First-principles data

| compound | space group | case | theory | work function φ [eV] |
|---|---|---|---|---|
| RuCoSi₂ | P4/mmm, No. 123 | (110)-oriented surface, 6.1 Å film | vdW-DF-cx | 4.88 |